Crystal; Case; Method; Remark; Log10 of the equilibrium fractional coverage by the intact molecule, ignoring reactions (250 °C)
bare W(110) surface; "tetrakis(tert-butoxo)hafnium adsorbed on a full inhibitor layer of butanethiol (bound by BuSH → C4H9S* + ½ H2; 6.1 per nm²), less one molecule per cell,, 1.48 nm² cell, gas at 10 Pa"; transition-state theory on r2SCAN+rVV10; "not checked against measurements; the reference layer relaxed to a lower form; with estimated vibrations"; -8.9
bare Cu(111) surface; "bis(diethylamino)silane adsorbed on a full inhibitor layer of butanethiol (bound by BuSH → C4H9S* + ½ H2; 6.1 per nm²), 1.48 nm² cell, gas at 10 Pa"; transition-state theory on rev-vdW-DF2//r2SCAN+rVV10; "not checked against measurements; with estimated vibrations"; -11.5
non-crystalline HfO₂ with 6.7 surface OH groups per square nanometer; "tris(methylcyclopentadienyl)yttrium adsorbed on a full inhibitor layer of (dimethylamino)trimethylsilane (bound by SiMe3(NMe2) + H* → SiC3H9* + C2H7N; 2.5 per nm²), less one molecule per cell,, 1.19 nm² cell, gas at 10 Pa"; transition-state theory on ωB97M-V//r2SCAN+rVV10; "not checked against measurements; one patch of a glass that a learned potential made; with estimated vibrations"; -2.7
bare Ru(0001) surface; "HfCl4 adsorbed on a full inhibitor layer of butyl(dimethylamino)dimethylsilane (bound by SiMe2(nBu)(NMe2) → SiC8H20N* + ½ H2; 1.9 per nm²), less one molecule per cell,, 1.57 nm² cell, gas at 10 Pa"; transition-state theory on r2SCAN+rVV10; "not checked against measurements; with estimated vibrations"; 0.0